Simulation summary

Formula; Symmetry; System; Method; Remark; Result
gas-phase dissociative ionization e⁻ + nBu → C2H5 + C2H4⁺ + 2 e⁻; -; parent molecule: butyl radical; CCSD(T)//ωB97X-D3(BJ); not checked against measurements; thermochemical threshold at 0 K 11.38 eV
hydrogenated amorphous silicon carbide (a-SiC:H, 42 at.% H, Si40C44H60 cell); -; reaction Si-CH3 + NH3 → Si-NH2 + CH4 of one molecule with one Si-CH3 bond, at one 1.85 Å bond chosen for a low-lying TS, where the attacked Si has 4 C neighbors and the leaving C has 3 H and 1 Si, at 105°, 111° and 116° to the bond; r2SCAN+rVV10; the glass is a bond-switching model; "zero-point contribution to the precursor-state energy (referenced to the gas-phase molecule and pristine glass) 0.07 eV; zero-point correction to E_TS, with the free gas and the empty glass as reference -0.02 eV; ZPVE correction to the reaction energy (free molecule and guest-free glass as reactants, by-product released to the gas phase) -0.03 eV"
unsupported orthorhombic TiO2(001) film (α-PbO2 type, Pbcn, 3 cation layers); -; indexed with a = 4.5 Å, b = 5.5 Å, c = 4.9 Å, no adsorbates; r2SCAN+rVV10; "the same calculation in HSE06 missed its lab check; the k-mesh can miss a band edge"; ionization energy (IE) from the bulk VBM to the mean vacuum level of the two faces 7.50 eV
Mo((CH3)3CN)2(N(CH3)2)2 adsorbed on Mo/N-terminated β-Mo2N(001); -; -; rev-vdW-DF2; this method missed its lab check on binding energies; "harmonic Gibbs free energy of adsorption at 10 Pa and 200 °C -3.45 eV; harmonic Gibbs free energy of adsorption at 10 Pa and 300 °C -3.02 eV; harmonic Gibbs free energy of adsorption at 10 Pa and 400 °C -2.60 eV"
HfZrO4; Pc; Ti on Hf's site, polar orthorhombic phase, Hf and Zr in alternate (001) planes, charge +2, spin 1, about C1 symmetry, nucleus: Zr with 7 O at 2.10 to 2.23 Å, 2.19 Å from the atom with the most spin; PBEsol on HSE06 geometries; a lower, rearranged state exists; site spin magnetisation (Voronoi-cell integration) -0.011 electrons
excess carbon atom in a-TiSi; -; not ZPE-corrected, mean across cells; RPBE on rescaled r2SCAN geometries; "not checked against measurements; for H in metallic glasses such barriers are mostly above the measured ones; a learned potential made the glass"; "activation energy of permeation (per atom, from diamond) 1.41 eV; activation barrier for diffusion 2.05 eV"
tausonite (strontium titanate); -; Cr on the Sr site, atoms exchanged with reservoirs of the pure elements; hybrid DFT (HSE06); "a hybrid suits this metal reservoir poorly; not checked against measurements"; "defect formation enthalpy with the Fermi energy at midgap 2.66 eV; equilibrium charge state for a mid-gap Fermi level 1 e; E_form at the VBM (q = +3) -1.12 eV; E_form at the VBM (q = +1) 0.99 eV; E_form at the VBM (q = 0) 3.93 eV"
gas-phase EI fragmentation pathway InI2 + e⁻ → InI + I⁺ + 2e⁻; -; -; ωB97M-V//ωB97X-D3(BJ); not checked against measurements; thermochemical threshold at 0 K 11.25 eV